Simulation summary

tetragonal iron(II) oxide (No. 119) by r²SCAN+U -> shear modulus μ 29 GPa, elastic modulus 80 GPa; vs lab value: FeO (cubic, Fm-3m): shear modulus 46.8 GPa (single crystal, isotropic average, zero-pressure intercept of linear fit below 4.7 GPa, GHz ultrasonic interferometry)
Bi17As2 (C2/m) by r²SCAN+rVV10 -> lowest Drude plasma frequency in any crystal direction 2.27 eV, ωp (maximum over directions) 3.47 eV, plasma frequency along the a axis 2.66 eV, unscreened plasma frequency along b 2.71 eV, plasma energy along the c direction 3.20 eV, rms electron velocity at the Fermi level 4.93 10⁵ m/s
tetragonal TcAlSi (No. 129), temperature: 300, grain: 20, mass of: Tc, mass: 55.0 by Boltzmann equation in r²SCAN, with Tc's mass set to 55 -> average lattice thermal conductivity at 300 K for a grain size of 20 nm (BTE, r2SCAN, atomic mass of one element modified) 14.10 W m⁻¹ K⁻¹
tetragonal LiAgGa₂Se₄ (No. 82) by DFT (r2SCAN) -> bulk modulus B0 47 GPa
orthorhombic Re₂RhB (No. 63) by DFT (r2SCAN) -> volume 12.2 Å^3/atom
tetragonal CdSbP(001) surface (No. 92) by DFT (r2SCAN) -> γ_surf 0.42 J m-2
orthorhombic ScTeI (No. 59) by r²SCAN+D4 -> calculated Eg (direct) 1.01 eV
Cu6HfWTe8 (F-43m), carriers: holes, per-atom: 0.1 by DFT (r2SCAN) -> SC transition temperature (r2SCAN, hole-doped, 0.1 h⁺/atom) 2.6 K, anisotropic Tc at a doping of 0.1 holes per atom (r2SCAN) 3.0 K, λ (r2SCAN, 0.1 holes/atom) 0.62, ω_log (r2SCAN, 0.1 holes/atom) 9.8 meV
monoclinic CaPtAuRhO₆ (No. 10) by DFT (r2SCAN) -> mass density 8.79 g/cc, formation energy ΔEcp relative to the most competing phases 38 meV/atom, cohesive energy (E_coh) 4.57 eV/atom
cubic Ti₈N₇ (No. 225), spin-orbit: if heavy by DFT (r2SCAN) -> logarithmic moment ω_log of the Eliashberg spectral function at the r2SCAN level, after any spin-orbit correction 34.2 meV, intrinsic London penetration depth from r²SCAN, with any correction for spin-orbit coupling 65 nm, ξ0 (clean limit, r2SCAN + any SOC correction) 10 nm, r2SCAN pairing gap variation over the Fermi surface, with spin-orbit correction if any 47 %, product λ⟨ω²⟩ of EPC constant and mean square phonon frequency in r2SCAN, with any SOC correction 1706 meV²
rhombohedral Li₆YBi₂Sb (No. 160) by HSE06+D3 (remark: without spin-orbit coupling) -> calculated Eg 0.18 eV
orthorhombic NbTe₃ (No. 63) by r²SCAN+rVV10 -> net magnetization 0.00 μB per atom
hexagonal KBaAu₄(0001) surface (No. 191) by DFT (r2SCAN) -> γ_surf 0.40 J m-2
Ba2Mg17 (R-3m) by r²SCAN, from the optical spectrum -> conduction-electron plasma energy 3.30 eV
tetragonal Hf₅BN₄ (No. 87) by DFT (r2SCAN) -> volume 12.0 Å^3/atom
monoclinic TlSn₂Br₅(101) surface (No. 14) by r²SCAN+rVV10 (remark: perhaps lowered by a distortion) -> γ_surf 0.28 J m-2
monoclinic LiHgTiNbO₆ (No. 7) by hybrid DFT (HSE06) -> high-frequency dielectric constant ε∞ 5.30, lowest zone-centre optical mode frequency 50 cm^-1, highest zone-centre vibrational frequency including the LO shift 871 cm^-1
orthorhombic RbLi₂I₂Br (No. 44) by r²SCAN+rVV10 -> mass density 3.44 g/cc, cohesive energy (E_coh) 2.99 eV/atom
tetragonal HfPd₈ (No. 139) by DFT (r2SCAN) -> volume 15.3 Å^3/atom
rhombohedral Cr₃Tc₂C₄ (No. 160) by DFT (r2SCAN) -> net magnetization 0.00 μB per atom
orthorhombic TlPbZrTaO₆ (No. 39) by hybrid DFT (HSE06) -> calculated Eg (direct) 3.42 eV, mass density 9.33 g/cc
Ge3Te2Cl6 (P-3), wavelength: 555, thickness: 200 by r²SCAN+rVV10 -> CIELAB a* -8, colour coordinate b* 3, C* value in CIELAB colour space 9, flat-surface solar absorptance 75 %, luminous transmittance in daylight (200 nm film) 5 %, width of the spectral range with hyperbolic behavior 0.77 eV
orthorhombic NaBa₃Nd₃Si₆O₂₀ (No. 40) by r²SCAN, quasi-harmonic to first order -> thermal expansion coefficient along the c axis at 300 K calculated with r2SCAN 12.1 ppm/°C
TmCoC2 (Amm2) by DFT (r2SCAN) -> shear modulus μ 108.2 GPa, elastic modulus 273 GPa
Tm2CrSbO7 (Imma), temperature: 300 by Boltzmann equation in r²SCAN+U (remark: without scattering by spins) -> isotropically averaged lattice contribution to the thermal conductivity at 300 K (DFT+U, r2SCAN functional) 2.37 W m⁻¹ K⁻¹, smallest principal value of the lattice thermal conductivity tensor at 300 K from the Boltzmann transport equation with r²SCAN+U 2.12 W m⁻¹ K⁻¹, κ_lat anisotropy ratio (max/min) at 300 K from BTE calculations using r2SCAN with a Hubbard U correction 1.28
Sc3PtAu2Si2Sb (Imm2) by DFT (r2SCAN) -> net magnetization 0.00 μB per atom
Sr8Mn7O22 (Cmce) by r²SCAN+U -> formation energy -2.57 eV/atom
Ga3(SeO4)2F5 (C2/c) by hybrid DFT (HSE06) -> formation energy -1.63 eV/atom
hexagonal Ni₅O₄S (No. 194) by hybrid DFT (HSE06) -> calculated Eg 2.85 eV
orthorhombic aluminum antimonate (No. 65), temperature: 300 by DFT (r2SCAN) -> max. principal κL (300 K, BTE, r2SCAN) 58.40 W m⁻¹ K⁻¹, isotope-pure κph at T = 300 K, averaged over directions (BTE, r2SCAN) 44.39 W m⁻¹ K⁻¹, proportion of heat-carrying phonon scattering due to four-phonon interactions in an r2SCAN BTE calculation at 300 K 2.5 %, phonon MFP at 50% of cumulative κL at 300 K from the Boltzmann transport equation with r2SCAN 72.5 nm, lattice thermal conductivity along the a axis at 300 K from the Boltzmann transport equation with r2SCAN 27.69 W m⁻¹ K⁻¹, component of the lattice thermal conductivity tensor along b at 300 K (DFT-r2SCAN, BTE) 45.63 W m⁻¹ K⁻¹
cubic Sr₃LaNi₄H₁₂ (No. 229) by DFT (r2SCAN) -> transparency bandwidth above the lowest plasmon energy 0.00 eV, width of the spectral range with hyperbolic behavior 0.00 eV, C* value in CIELAB colour space 7, L* 62, CIELAB a* -7, colour coordinate b* 1
monoclinic CdZnP₄ (No. 9) by DFT (r2SCAN) -> shear modulus μ 34 GPa, elastic modulus 87 GPa